bimolecular gas-phase insertion step SiCl2 + In(CH3)3 → In(SiCl2CH3)(CH3)2 by r2SCAN-D4//ωB97X-D3(BJ) -> ΔH_rxn at 298 K -213.8 kJ mol⁻¹